Calculated properties

r2SCAN run on AlCuZr (P6₃/mmc), using the TiCuAl cell parameters finished: ρλ along the c-axis = 3.833 10⁻¹⁶ Ω m²
PBEsol run on PbMgSSe (P4/mmm), using the MgCdSSe cell parameters (remark: without LO-TO splitting) finished: highest phonon wavenumber at q = 0 (without LO–TO splitting) = 253 cm⁻¹